Computed values

crystal & symmetry & case & method & result \\
\hline
tetragonal SrRhPF & P4/nmm & Ir atom occupying a Rh lattice site, on 1 of 8 sublattice sites & MACE-MPA-0 (machine-learned potential) & substitution energy 0.20 eV \\
hexagonal ScSe & P$\bar{6}$m2 & (11$\bar{2}$0) surface plane, 16.3 Å thick film & HSE06 & calculated band gap 0.00 eV \\
tetragonal MgCdSTe & P4/mmm & - & HSE06 & calculated band gap 0.00 eV \\
cinnabar-type CdTe & P3$_1$21 & Ni atom occupying a Cd lattice site, on 1 of 12 sublattice sites & r²SCAN & lattice constant a 4.527 Å; lattice constant c 10.38 Å; mean distance from the doped site to its 4 nearest neighbours 2.655 Å; change in volume per atom -2.591 % \\